DFT results

Formula, Space group, System, Method, Remark, Result
Y2CuGa, No. 123, -, v2-sregTM, -, mean density of states in a window of roughly ±0.2 eV centred on EF 0.688 states/eV per atom; average band velocity magnitude at EF 3.524 10⁵ m/s
HfPtNiCu, No. 216, -, DFT-LDA, -, mean density of states in a window of roughly ±0.2 eV centred on EF 0.584 states/eV per atom; average band velocity magnitude at EF 5.271 10⁵ m/s
Cu2Si, No. 225, -, GGA-PBEsol, -, frequency of the lowest Γ-point optical mode (negative values denote imaginary frequencies) 169.3 cm⁻¹
Zr2CuSn, No. 123, -, LAK, -, mean density of states in a window of roughly ±0.2 eV centred on EF 0.786 states/eV per atom; average band velocity magnitude at EF 3.465 10⁵ m/s
LaAlH6, Fm-3m, -, LAK, -, theoretical smallest direct gap 3.004 eV
V2InC, No. 194, -, optB88-vdW, -, mean density of states in a window of roughly ±0.2 eV centred on EF 0.690 states/eV per atom
VPd, Pmma, -, GGA-PBEsol, -, E_f -0.2 eV atom⁻¹
TiSe, No. 187, -, LAK, -, mean density of states in a window of roughly ±0.2 eV centred on EF 0.190 states/eV per atom; average band velocity magnitude at EF 2.341 10⁵ m/s
KBrF2, No. 12, -, HSE, -, volume per atom 25 Å³ per atom
Sn2GeSiO8, Cmmm, -, DFT-LDA, -, E_f -2.2 eV atom⁻¹
VCu, No. 221, -, BLYP, without LO-TO splitting, highest phonon wavenumber at q = 0 (without LO–TO splitting) 166 cm⁻¹
Ge6SSeTe4, No. 156, "(0001) biaxial strain, ε∥ = -3%, ε⊥ = 0", LC-ωPBE, "doubtful: the k-points may have missed a band edge, or a crossing of bands", theoretical smallest direct gap 3.918 eV
Sb2S2Te, No. 166, -, PET-OMAD-S+D3(BJ) (machine-learned potential), -, bulk elastic modulus 46 GPa
ZrNiSi2, P4/nmm, on the lattice of TiNiSi2, GGA-PBEsol, -, mean density of states in a window of roughly ±0.2 eV centred on EF 0.565 states/eV per atom
TaNb4, R-3m, -, r²SCAN, -, volume per atom 18 Å³ per atom
Sc2InAlN4, No. 166, (0001) in-plane biaxial strain of -1.5%, HSE, -, theoretical smallest direct gap 3.222 eV
GaSnSb, No. 164, uniaxial [1-100] strain of +1.5%, HSE, -, volume per atom 32 Å³ per atom
In2GaAlAs4, No. 8, -, GGA-PBEsol, -, volume per atom 25 Å³ per atom
Mg2Pb4S3Se3, No. 8, -, r²SCAN, without LO-TO splitting, highest phonon wavenumber at q = 0 (without LO–TO splitting) 260 cm⁻¹
SrHe2TiF6, No. 225, with the lattice vectors of CaHe2TiF6, r²SCAN, -, frequency of the lowest Γ-point optical mode (negative values denote imaginary frequencies) -99.98 cm⁻¹; mean electronic dielectric constant ε∞ 2.100; orientationally averaged refractive index in the long-wavelength limit 1.449; optical anisotropy Δn (ne − no) 0.000
Li2LaAgI6, No. 164, -, r²SCAN, -, theoretical bandgap 3.2 eV
TaNi5, No. 189, uniaxial [0001] strain of -4.5%, MACE-MPA-0 (machine-learned potential), without LO-TO splitting, highest phonon wavenumber at q = 0 (without LO–TO splitting) 304 cm⁻¹
HfCu3S4, No. 215, -, SOGGA, "doubtful: the average over energy may be far from the value at the Fermi level itself, and can even change the other way", mean density of states in a window of roughly ±0.2 eV centred on EF 0.928 states/eV per atom
NaLa2NbO6, No. 146, -, MACE-MPA-0 (machine-learned potential), -, elastic tensor component C44 35.78 GPa; Poisson's ratio νH in the Hill approximation 0.231; polycrystalline longitudinal sound velocity 4.532 km/s; shear sound speed (polycrystalline) 2.680 km/s; Debye temperature from elastic constants 357.8 K
Ag2CuSbTe4, No. 121, uniaxial [100] strain of +1%, r²SCAN, -, c-axis length 12.85 Å; D_calc 6.030 g/cm^3; average nearest-neighbor distance 2.657 Å; smallest first-neighbour distance of copper 2.580 Å; maximum distance from Cu to its first-shell neighbors 2.580 Å; strain averaged over the two transverse directions -0.408 %
MoRh2Al, No. 123, -, r²SCAN, -, "orientationally averaged unscreened plasma frequency 5.249 eV; unscreened plasma energy in the basal plane 5.380 eV; ħω_p,c 4.975 eV; orientation-averaged ρλ product 13.55 10⁻¹⁶ Ω m²; basal-plane resistivity scaling figure of merit (ρ0λ) 12.75 10⁻¹⁶ Ω m²; ρλ product along [001] 15.50 10⁻¹⁶ Ω m²"
VCu3, No. 225, -, PBEsol+DMFT, -, largest paramagnetic-state d-shell local moment at long times 1.510 μ_B; maximum instantaneous local moment of a d shell 2.522 μ_B; effective mass enhancement 2.304
KHI2, No. 166, -, DFT-LDA, -, me* 0.39 m₀
ordered Sn0.25Si0.75, No. 156, at a pressure of 2 GPa, r²SCAN, -, a-axis lattice constant 3.991 Å; c-axis length 6.638 Å; D_calc 3.682 g/cm^3; average nearest-neighbor distance 2.403 Å; smallest first-neighbour distance of silicon 2.345 Å; maximum distance from Si to its first-shell neighbors 2.583 Å
ordered LaCl1.5I1.5, No. 174, -, GGA-PBEsol, -, elastic tensor component C13 27.88 GPa; elastic tensor component C33 58.93 GPa; elastic tensor component C44 22.14 GPa; Poisson's ratio νH in the Hill approximation 0.276; polycrystalline longitudinal sound velocity 3.246 km/s; shear sound speed (polycrystalline) 1.804 km/s
AlB2N3, No. 119, (001) in-plane biaxial strain of -0.5%, PET-OMat-S (machine-learned potential), -, volume per atom 7 Å³ per atom
ZrMo4, No. 166, -, PET-OMat-S (machine-learned potential), without LO-TO splitting, highest phonon wavenumber at q = 0 (without LO–TO splitting) 241 cm⁻¹